| Crystal | Space group | Method | Formation energy [eV atom⁻¹] |
|---|---|---|---|
| NbV3Si3Ge | Pm | PBEsol | -0.35 |